Computed values

V2Cu2AlIn (P4/nmm, tetragonal), 2/2 superlattice | optB88-vdW | calculated bandgap 0.00 eV
SrAg2Al (Cmcm, orthorhombic) | GGA-PBEsol | cell volume per atom 22.8 Å^3/atom
nickel dioxide, atomically thin sheet | rVV10 | ionisation energy 8.31 eV
aluminum monoselenide (Fm-3m, cubic) | r2SCAN meta-GGA | D(E) averaged from about 0.4 eV below to about 0.4 eV above E_F 0.389 states/eV per atom
HfTiInGa (P4mm, tetragonal) | PET-OMat-S (machine-learned potential) | ΔH_f -0.30 eV atom⁻¹
MnFeCo (Cmme), 2 + 2 superlattice | SCAN | D(E) averaged from about 0.4 eV below to about 0.4 eV above E_F 0.669 states/eV per atom | spin polarisation near the Fermi level -4.79 % | maximum local spin moment 2.886 μ_B
Ta2MoWN2 (P21/m), 2 + 2 superlattice | mBEEF (remark: doubtful: it includes the strain energy of another functional's geometry) | ΔH_f -0.73 eV atom⁻¹
Mg3ZnS4 (P-43m, cubic) | vdW-DF2 | median optical transition energy 6.438 eV
δ1-molybdenum mononitride | GGA-PBEsol | D(E) averaged from about 0.4 eV below to about 0.4 eV above E_F 0.539 states/eV per atom
Zr2TaVN2 (P4mm, tetragonal) | HLE17 | D(E) averaged from about 0.4 eV below to about 0.4 eV above E_F 0.522 states/eV per atom
indium monoselenide (Pnnm, orthorhombic) | GGA-PBEsol (remark: doubtful: it relaxed to a cell whose proportions differ from the given one's by over 8%) | ΔH_f -0.47 eV atom⁻¹ [measured: InSe (phase not stated): formation enthalpy -28.2 kcal/mol (298 K, combustion calorimetry)]
MgPd3Cu2 (P-3m1, trigonal) | MS-B86bl | D(E) averaged from about 0.4 eV below to about 0.4 eV above E_F 0.267 states/eV per atom
La2NiCuAs2 (P-6m2, hexagonal) | GGA-PBEsol | ΔH_f -1.02 eV atom⁻¹
BaNiS3 (P6_3/mmc, hexagonal) | r2SCAN+rVV10 | cell volume per atom 21.2 Å^3/atom
MnCo3Al2Ga2 (P4mm, tetragonal), 2/2 superlattice | DFT-LDA | D(E) averaged from about 0.4 eV below to about 0.4 eV above E_F 0.589 states/eV per atom | spin polarisation near the Fermi level -19.71 % | maximum local spin moment 1.758 μ_B | magnetocrystalline anisotropy energy E_MCA (positive favors an easy axis) 0.046 meV atom⁻¹ | magnetocrystalline anisotropy energy density (positive for an easy axis) 0.649 MJ/m³ | orbital moment m_orb of the most strongly magnetic element 0.050 μ_B
ZnGa2Se2S2 (Cmm2), 1 + 1 superlattice | PET-OMAD-S (machine-learned potential) | compression modulus 50 GPa